First-principles data

compound & space group & functional & mean atomic volume [Å³/atom] \\
\hline
monoclinic GeSi$_2$O$_6$ & C2, No. 5 & PBEsol & 13.1 \\